Simulation summary

Calculations on Ca4MgCdP2As2 (Cm, no. 8) (ε_biax = -0.5% in the (001) plane) with hybrid DFT (HSE06) yield a computed bandgap energy of 2.03 eV.